DFT results

Task: estimate the OFR2 result for Y2Pt4CdGa in P-3m1.
Answer: near-Fermi-level density of states (DOS, window half-width ≈ 0.2 eV) 0.427 states/eV per atom